First-principles data

Crystal	Space group	System	Theory	Remark	Result	experiment
SnSi₂N₄	Pm, #6	-	r2SCAN	-	calculated widest gap near the Fermi level 2.665 eV; calculated gap between filled and empty levels 2.665 eV	-
Mo₃CoNi₂Si₃	Imm2, #44	(100) facet, 5.5 Å thick film	HSE06	-	work function 4.68 eV	-
Ag4MoWO8	F-43m	-	r2SCAN	-	hole mass (harmonic mean over directions) 2.402 m_e	-
PtCuZn₃Sn₂	P6₃/mmc, #194	Mg(Sn) defect, 1 in every 12 substituted	HSE06	doubtful	substitution energy -0.71 eV	-
AgCu₂Al₄	I4mm, #107	Mn(Cu) defect (next to 8 Al and 4 Cu), 1 in every 10 substituted	LDA	doubtful: the result may owe much to the strain of another method's geometry	net spin moment of the cell 2.915 μB; largest spin moment on one atom 2.859 μB	-
Mg₂C₃	C2/m, #12	Au(Mg) defect, 1 in every 16 substituted	r2SCAN	-	substitution energy 3.49 eV	-
CdSnPSb	I212121	Al substituting for Sn, 1 in 8	HSE06	-	calculated widest gap near the Fermi level 0.343 eV; calculated gap between filled and empty levels 0.000 eV	-
Na₂AuCoO₄	Amm2, #38	(010) facet, 7.2 Å thick film	PBEsol	not the ground state	largest spin moment on one atom 1.514 μB	-
Ti₅B₆	Cmmm, #65	Ta(Ti) defect (site 3 of 3), 1 in every 20 substituted	r2SCAN	doubtful: the average over energy may be far from the value at the Fermi level itself, and can even change the other way	density of states within about 0.4 eV of the Fermi level 0.405 states/eV per atom	-
V₂GeO₆	C2/m, #12	-	PBEsol	-	density of states within about 0.2 eV of the Fermi level 0.616 states/eV per atom; spin polarisation near the Fermi level 98.82 %; shear modulus (Hill average) 55.28 GPa; Young's modulus (Hill average) 146.1 GPa; largest spin moment on one atom 0.836 μB; Poisson's ratio (Hill average) 0.321	-
Y₃ScO₆	R3̄, #148	Ag(Y) defect, 1 in every 12 substituted	CAM-B3LYP	doubtful	calculated widest gap near the Fermi level 5.146 eV	-
WS₃	Pm3̄m, #221	-	PET-OMAD-S (machine-learned potential)	-	volume 25.0 Å³ per atom	-
Ti₂C	I4₁/amd, #141	O(C) defect, 1 in every 8 substituted	HSE06	-	density of states within about 0.4 eV of the Fermi level 0.373 states/eV per atom	-
MoCr3Rh4	I4/mmm	(100) surface, 5.6 Å film	PBEsol+DMFT	not the ground state	largest lasting moment of a d shell in the paramagnet 3.811 μB; largest instantaneous moment of a d shell 4.004 μB	-
SiBiTe3	R-3	sheet, 3 layers	LDA	-	mean electron mass 0.10 electron masses	-
BaBi₂As	C2/m, #12	-	MACE-MPA-0 (machine-learned potential)	-	volume 35.5 Å³ per atom	-
Sc₆Sn₂O	Fm3̄m, #225	(111) facet, 10.2 Å thick film	LDA	doubtful: it includes the strain energy of another functional's geometry	surface energy 1.45 J/m²	-
Fe₄CoNiSn₆	Immm, #71	-	PBEsol	-	volume 16.8 Å³ per atom	-
LiNbO3-type ZnGeO₃	-	-	PBE0	-	calculated widest gap near the Fermi level 4.332 eV; calculated gap between filled and empty levels 4.332 eV	-
Au4Si	I-42m	-	r²SCAN+SOC	doubtful: it includes the strain energy of another functional's geometry	energy of formation -0.02 eV per atom	-
YSc2InN4	C2/m	-	LDA	-	energy of formation -1.70 eV per atom	-
FeRhNi2	I4/mmm	(100) surface, 7.1 Å film	HSE12s	-	net moment 1.60 μB per atom	-
LaCuOTe	P4/nmm, #129	As(Te) defect, 1 in every 8 substituted	r2SCAN	-	substitution energy 0.50 eV	-
Sr₃Sc₂O₆	I4/mmm, #139	-	r2SCAN	-	lattice constant a 4.068 Å; lattice constant c 20.11 Å	-
CrIr3	Pm-3m	In substituting for Cr, 1 in 8	MACE-MPA-0 (machine-learned potential)	-	substitution energy 1.16 eV	-
Sr₅SnSe₆	C2/m, #12	(010) facet, 6.5 Å thick film	r2SCAN	-	electron affinity 2.15 eV	-
La₂AsSb	P6₃/mmc, #194	(112̄0) facet, 11.0 Å thick film	HISS	doubtful: the gap is so narrow that the bands may be crossed or inverted	calculated smallest direct gap 0.356 eV	-
BaCuO₆I	P312, #149	-	r2SCAN	-	largest spin moment on one atom 1.008 μB	-
stannite Ag₂CdSnS₄	-	-	HSE06	-	calculated widest gap near the Fermi level 1.367 eV; calculated gap between filled and empty levels 1.367 eV	-
Pt₃Pd₃GeSi₂	P3, #143	neutral V(Pt) defect, 27-atom simulation cell, with respect to the elemental phases	BEEF-vdW	doubtful: it includes the strain energy of another functional's geometry	defect formation energy 1.16 eV	-
W₂V₂S₅Te₃	P3m1, #156	neutral v(Te) defect (site 2 of 3), 36-atom simulation cell, with respect to the elemental phases	BEEF-vdW	doubtful: it includes the strain energy of another functional's geometry	defect formation energy 1.41 eV	-
SiO₂	P2₁2₁2₁, #19	Sn(Si) defect (site 1 of 2), Sn doping level: 6.25%	HSEsol	doubtful: the cell isn't fully relaxed	calculated widest gap near the Fermi level 6.310 eV; calculated gap between filled and empty levels 6.310 eV	undoped SiO2 (phase not stated): band gap = 9.0 eV (300 K)